Calculated properties

Q: What does r2SCAN give for a Ga atom (with a share of the trapped electrons; neighbours O at 1.86, 1.87 and 1.90 Å; nearest metal Ga at 2.37 Å; 4.18 Å from the defect) at interstitial H (charge -1; as a hydroxyl; nearest metals Ga at 2.3 Å, Ga at 2.6 Å, In at 2.9 Å, Ga at 2.9 Å and Zn at 3.0 Å) in InGaZnO4 (amorphous, quench rate = 270 K/ps) (remark: such values missed their lab check; a learned potential made the glass; metals trap two of the electrons, and in HSE06 such forms are almost never as stable as charge +1; includes a lasting rearrangement of the glass; the sign means little, as η is near 1)?
A: The gallium-71 quadrupolar coupling C_Q is -15.8 MHz and the EFG asymmetry parameter η is 0.95.